r2SCAN gives diffusion of Zr along the Σ11 (113)[11̄0] symmetric tilt GB in fcc Rh (remark: this method missed its lab check) a migration barrier of the pair of substitutional Zr and a vacancy on Rh sites (along [1-10]) of 1.65 eV and a migration barrier of the pair of substitutional Zr and a vacancy on Rh sites (along [33-2]) of 2.39 eV.